DFT results

β-copper iodide (space group #164) by HSE06+D3 → formation enthalpy -0.26 eV/atom [experiment: CuI (marshite, F-43m): formation enthalpy = -67.8 kJ/mol, or -0.351 eV/atom (298 K)]